DFT results

At the AM05 level, a neutral Ru monovacancy (V_Ru) in hexagonal Ba3CaRu2O9 (barium calcium ruthenium oxide) [P63/mmc] (30-atom cell) (remark: doubtful: the moment doesn't fit the electron count, so bands are partly filled on this k-mesh) shows a total spin moment ms of the cell of 4.124 μB and a max. atomic spin moment ms of 0.909 μB.